First-principles data

compound, case, method, remark, ¹⁷⁷Hf principal hyperfine coupling constant (smallest in magnitude) [MHz], intermediate-magnitude principal value of the ¹⁷⁷Hf hyperfine tensor [MHz], ¹⁷⁷Hf A-tensor eigenvalue of largest magnitude [MHz]
monoclinic hafnium(IV) oxide, "defect pair of Hf-site Nb and Hf-site Sn, charge -2, spin 1/2, about C1 symmetry, nucleus: Hf with 7 O at 2.06 to 2.26 Å, 3.42 Å from the atom with the most spin", HSE06, hardly checked against measurements for such a metal; the isotropic part lacks core polarization, 6.62, 6.92, 7.26